DFT results

transition-state theory on r2SCAN+rVV10 run on bare Mo(110) slab, reaction MoCl5 → MoCl4* + Cl* at a full inhibitor layer of trimethoxy(phenyl)silane (bound by SiPh(OMe)3 → SiC9H13O3* + ½ H2; 1.3 per nm²), less one molecule per cell,, 1.54 nm² cell, gas at 10 Pa (remark: not checked against measurements; an upper limit; with estimated vibrations) finished: log10 of the reaction probability per collision (400 °C) = 0.0